At the vdW-DF-cx level, NbSbS2 (P-6m2, No. 187) shows a density of 5.64 g/cm³, an energy above competing phases of 13 meV/atom and a states at Fermi level of 0.22 per eV per atom.
According to r2SCAN+rVV10, K4OI2 (I4/mmm, No. 139) has a density of 3.01 g/cm³, an energy above competing phases of -9 meV/atom and a cohesive energy of 2.88 eV/atom.
According to r2SCAN meta-GGA, TaTiB4 (P6/mmm, No. 191) has a density of 8.56 g/cm³, a cohesive energy of 7.16 eV/atom and a states at Fermi level of 0.22 per eV per atom.
At the DFT (PBEsol) level, ZnSi5P4 (I4/m, No. 87) shows a density of 3.60 g/cm³ and a states at Fermi level of 0.37 per eV per atom.
At the r2SCAN meta-GGA level, Rh6CeSi4 (P-6m2, No. 187) shows a density of 9.05 g/cm³, an energy above competing phases of -44 meV/atom, a cohesive energy of 6.06 eV/atom and a states at Fermi level of 0.37 per eV per atom.
According to r2SCAN+rVV10, Rb2GeIBr3 (Cm) has a density of 3.87 g/cm³ and a cohesive energy of 2.99 eV/atom.
At the r2SCAN+rVV10 level, BaZnGe (P63/mmc) shows a density of 5.61 g/cm³, an energy above competing phases of -44 meV/atom, a cohesive energy of 3.26 eV/atom and a states at Fermi level of 0.17 per eV per atom.
At the DFT (PBEsol) level, In4RbP2 (I4/mmm, No. 139) shows a density of 4.65 g/cm³ and a states at Fermi level of 0.38 per eV per atom.
According to r2SCAN meta-GGA, MoLiB4 (P6/mmm, No. 191) has a density of 4.55 g/cm³, an energy above competing phases of 38 meV/atom, a cohesive energy of 5.64 eV/atom and a states at Fermi level of 0.25 per eV per atom.
According to r2SCAN meta-GGA, o-silicon diphosphide (Pnma, No. 62) has a density of 2.32 g/cm³ and a cohesive energy of 3.97 eV/atom.
According to r2SCAN+rVV10, AgAu3O6 (P1) has a density of 10.30 g/cm³, an energy above competing phases of 44 meV/atom and a cohesive energy of 3.33 eV/atom.
In the lab, LaI3 (Cmcm) shows a density of 5.6 g/cm³ (orthorhombic, 298 K) and a cohesive energy of 3.67 eV per atom (heats of formation). At the r2SCAN+rVV10 level, LaI3 (lanthanum iodide) (Cmcm, No. 63) shows a density of 5.52 g/cm³, an energy above competing phases of -187 meV/atom and a cohesive energy of 3.92 eV/atom.
In the lab, AlTi2N (P63/mmc) shows a density of 4.25 g/cm³ (211 MAX phase). At the r2SCAN meta-GGA level, H-phase AlTi2N shows a density of 4.35 g/cm³, an energy above competing phases of -41 meV/atom, a cohesive energy of 5.72 eV/atom and a states at Fermi level of 0.47 per eV per atom.
According to r2SCAN+rVV10, Pb5AgNa (P4/mmm, No. 123) has a density of 9.77 g/cm³, an energy above competing phases of 44 meV/atom, a cohesive energy of 2.87 eV/atom and a states at Fermi level of 0.34 per eV per atom.
At the r2SCAN meta-GGA level, Ag2KSbS4 (I-42m, No. 121) shows a density of 4.13 g/cm³, an energy above competing phases of -1 meV/atom and a cohesive energy of 3.11 eV/atom.
According to r2SCAN meta-GGA, Re2UB2C (Immm, No. 71) has a density of 14.19 g/cm³, an energy above competing phases of 135 meV/atom, a cohesive energy of 7.02 eV/atom and a states at Fermi level of 0.38 per eV per atom.